* Ir5MnV4 [P4/mmm]: DFT (r2SCAN) net spin moment 0.30 Bohr magnetons per atom
* monoclinic TaRbO3, point defect W_Ta, Wyck. 4i, x/a = 0.26, y/b = 0, z/c = 0.7: r2SCAN with HSE06 band edges luminescence band width at room temperature for capture of a hole by the defect with charge 0 0.71 eV
* IrFe2Ti [P4/mmm], 193Ir Mössbauer spectroscopy: DFT (r2SCAN) nuclear quadrupole splitting of Ir -2.74 mm/s, EFG Vzz (Ir) -17.8 ×10²¹ V/m², EFG asymmetry parameter η at the Ir site 0.00
* antifluorite lithium oxide (111)/orthorhombic disilicon dinitride oxide (100) heterojunction: r2SCAN+rVV10 with HSE06 band edges (remark: this method missed its lab check) valence band offset Ev(film) − Ev(substrate) 2.95 eV, conduction band offset Ec(film) − Ec(substrate) 2.97 eV